Calculated properties

Within HSE06 on r2SCAN+rVV10 geometries, a free-standing (100) film of 6 cation layers cut from polar orthorhombic (Pca21) Hf0.5Zr0.5O2 (polar axis c, Hf and Zr in alternate planes, in-plane lattice relaxed, with areas as cut, bare, faces named by its polarization as cut) (remark: not checked against measurements; the film left that phase as it relaxed, and what it became depends on the search) is found to have a surface excess energy per unit area relative to the parent crystal, averaged over both sides of 1.027 J/m^2, an E_rel (reference: bulk monoclinic P21/c) of 338.9 meV per cation and a vacuum level difference between the polar faces (positive minus negative) of -0.01 eV.
a vacuum-separated ZrO2 (011) slab containing 8 cation planes and constructed from the non-centrosymmetric orthorhombic structure (space group Pca2_1) (polarization axis c, +3% applied biaxial strain, 1 OH⁻ bound to the positively poled surface and as many H⁺ to the negatively poled one per 40 Å² cell) was studied in r2SCAN on r2SCAN+rVV10 geometries (remark: not checked against measurements; includes the effect of the field from its faces' net charge), where its excess energy per surface area (mean of both faces, relative to the equally strained crystal and free H2O at 0 K) equals 1.156 J/m² and its energy relative to the bulk monoclinic (P21/c) phase without strain and free H2O at 0 K equals 461.1 meV per cation.
Within r2SCAN on r2SCAN+rVV10 geometries, a free-standing (011) film of 5 cation layers cut from polar orthorhombic (Pmn21) HfO2 (indexed on a 3.4 × 5.1 × 3.8 Å cell, in-plane lattice relaxed, with areas as cut, bare, faces named by its polarization as cut) (remark: not checked against measurements; the film left that phase as it relaxed, and what it became depends on the search) is found to have a surface excess energy per unit area relative to the parent crystal, averaged over both sides of 0.789 J/m^2, an E_rel (reference: bulk monoclinic P21/c) of 338.9 meV per cation and a vacuum level difference between the polar faces (positive minus negative) of 0.00 eV.